Relaxed structures from a DFT study of one F atom on free-standing graphene with a divacancy rebuilt as three pentagons and three heptagons

They can include metastable forms, forms that only their symmetry keeps from distorting, and reference structures, such as a clean host or a free molecule. Many lattices were held, and may come from another functional. Learned potentials proposed many of the starting structures, and made any amorphous part.

A sheet (70 C and 1 F atoms), relaxed in r2SCAN+rVV10:
71
Lattice="14.7365 0 0 -7.3683 12.7622 0 0 0 14" pbc="T T F"
C 3.751 0.705 6.112
C 6.214 0.705 6.075
C 8.704 0.71 6.085
C 11.252 0.724 6.096
C 13.982 1.29 6.127
C 4.967 1.409 6.088
C 7.448 1.414 6.085
C 9.952 1.421 6.095
C 12.462 1.507 6.106
C 4.906 2.81 6.116
C 7.391 2.837 6.103
C 9.848 2.847 6.108
C 12.248 2.903 6.12
C 3.625 3.441 6.143
C 6.142 3.535 6.117
C -1.274 3.594 6.143
C 8.607 3.558 6.114
C 11.032 3.601 6.121
C 3.633 4.873 6.146
C 6.126 4.947 6.134
C -1.266 4.994 6.148
C 8.583 4.988 6.133
C 11.015 5.03 6.136
C 4.868 5.612 6.141
C -2.496 5.73 6.143
C 7.354 5.686 6.14
C 9.787 5.75 6.142
C 2.418 7.013 6.141
C 4.871 7.032 6.142
C -0.013 7.075 6.14
C -2.5 7.15 6.142
C 3.648 7.733 6.135
C -1.241 7.815 6.134
C 1.217 7.774 6.132
C 6.104 7.768 6.148
C -3.734 7.89 6.146
C -1.225 9.226 6.117
C 1.24 9.204 6.114
C 3.665 9.163 6.12
C 6.094 9.169 6.142
C -3.741 9.322 6.144
C 0.024 9.926 6.103
C 2.482 9.916 6.107
C 4.882 9.86 6.118
C -2.461 9.951 6.117
C 0.08 11.349 6.085
C 2.584 11.342 6.095
C 5.094 11.257 6.104
C -2.401 11.353 6.09
C 6.617 11.478 6.127
C 3.884 12.041 6.095
C -3.615 12.057 6.114
C -1.153 12.057 6.076
C 1.336 12.053 6.085
C 14.665 0 6.152
C 2.462 1.242 6.18
C -0.172 2.693 6.153
C 2.371 2.663 6.173
C 1.114 3.372 6.17
C 1.16 4.84 6.161
C -0.022 5.648 6.152
C 2.4 5.576 6.153
C 7.346 7.115 6.153
C 9.767 7.186 6.153
C 8.529 7.921 6.162
C 8.481 9.39 6.171
C -4.996 10.101 6.174
C 7.2 10.068 6.154
C -4.907 11.518 6.183
C 1.479 0 6.478
F 1.43 0.001 7.925

A sheet (70 C and 1 F atoms), relaxed in r2SCAN+rVV10:
71
Lattice="14.7365 0 0 -7.3683 12.7622 0 0 0 14" pbc="T T F"
C 7.447 1.416 6.048
C 4.907 2.81 6.037
C 7.393 2.831 6.038
C 3.62 3.437 6.045
C 6.138 3.529 6.033
C 8.615 3.553 6.049
C 6.124 4.945 6.037
C 4.871 5.607 6.043
C 1.484 0.006 6.115
C 3.742 0.697 6.079
C 6.206 0.706 6.06
C 8.709 0.712 6.057
C 11.257 0.714 6.073
C 2.406 1.196 6.092
C 4.958 1.405 6.055
C 9.959 1.417 6.059
C 12.499 1.481 6.118
C 2.351 2.665 6.078
C 9.853 2.847 6.061
C 1.149 3.398 6.14
C 11.041 3.603 6.11
C 1.169 4.851 6.138
C 3.629 4.866 6.05
C 8.589 4.989 6.062
C 11.019 5.03 6.135
C 2.401 5.581 6.081
C 7.356 5.685 6.051
C 9.786 5.75 6.099
C 2.419 7.021 6.087
C 4.873 7.029 6.054
C 7.347 7.109 6.064
C 9.765 7.189 6.108
C 3.65 7.737 6.068
C 1.22 7.777 6.115
C 6.101 7.761 6.059
C -3.74 7.903 6.131
C 8.531 7.918 6.088
C -1.232 9.233 6.133
C 1.241 9.205 6.103
C 3.667 9.161 6.073
C 6.092 9.163 6.07
C -3.752 9.334 6.125
C 8.487 9.391 6.097
C 0.024 9.931 6.112
C 2.481 9.915 6.084
C 4.886 9.859 6.073
C -2.463 9.956 6.123
C -5.009 10.114 6.114
C 7.197 10.06 6.083
C 0.079 11.347 6.089
C 2.584 11.341 6.077
C 5.109 11.254 6.084
C -2.407 11.359 6.101
C 6.632 11.454 6.094
C -4.949 11.561 6.113
C 3.894 12.043 6.076
C -3.62 12.069 6.099
C -1.159 12.057 6.084
C 1.341 12.052 6.073
C 7.356 12.741 6.123
C 13.944 1.237 6.153
C 12.267 2.917 6.17
C -1.274 5.007 6.245
C -2.501 5.738 6.179
C -0.022 5.662 6.203
C -0.015 7.074 6.163
C -2.504 7.163 6.158
C -1.248 7.821 6.16
C -1.299 3.617 6.296
C -0.155 2.688 6.509
F -0.019 2.55 7.967

A sheet (70 C and 1 F atoms, net moment 1 μB), relaxed in r2SCAN+rVV10:
71
Lattice="14.7365 0 0 -7.3683 12.7622 0 0 0 14" pbc="T T F"
C 1.529 0 6.125
C 3.769 0.694 6.077
C 6.222 0.704 6.081
C 8.714 0.712 6.095
C 11.266 0.719 6.106
C 2.429 1.193 6.101
C -0.767 1.326 6.126
C 4.97 1.402 6.079
C 7.456 1.413 6.089
C 9.961 1.42 6.098
C 12.486 1.508 6.102
C 2.356 2.646 6.107
C -0.183 2.701 6.102
C 4.906 2.808 6.09
C 7.395 2.833 6.09
C 9.85 2.846 6.089
C 12.249 2.919 6.078
C 1.111 3.364 6.107
C 3.614 3.425 6.098
C 6.137 3.528 6.09
C -1.286 3.613 6.077
C 8.609 3.553 6.09
C 11.035 3.605 6.079
C 1.156 4.844 6.098
C 3.625 4.859 6.095
C 6.122 4.941 6.09
C -1.274 5.007 6.079
C 8.584 4.989 6.09
C 11.014 5.038 6.081
C 2.393 5.571 6.095
C 4.861 5.598 6.089
C -2.504 5.741 6.081
C -0.024 5.654 6.09
C 7.352 5.681 6.091
C 9.783 5.753 6.089
C 2.415 7.01 6.089
C 4.865 7.022 6.081
C -0.016 7.08 6.091
C 7.345 7.109 6.089
C -2.507 7.165 6.089
C 9.761 7.192 6.095
C 3.646 7.725 6.081
C -1.247 7.822 6.09
C 1.215 7.773 6.09
C 6.095 7.756 6.079
C -3.743 7.903 6.095
C 8.524 7.919 6.097
C -1.231 9.234 6.09
C 1.241 9.21 6.091
C 3.667 9.158 6.079
C 6.083 9.15 6.077
C -3.753 9.338 6.097
C 8.479 9.399 6.106
C 4.881 9.844 6.078
C 0.027 9.93 6.09
C 2.482 9.917 6.09
C -2.463 9.955 6.089
C -5.013 10.118 6.106
C 7.186 10.061 6.101
C 0.088 11.35 6.089
C 2.593 11.343 6.098
C 5.118 11.255 6.101
C -2.398 11.361 6.079
C 6.602 11.438 6.124
C -4.94 11.569 6.101
C 3.897 12.043 6.106
C -3.599 12.068 6.077
C -1.147 12.059 6.081
C 1.345 12.051 6.095
C -0.001 0 6.427
F 0 0.001 7.923
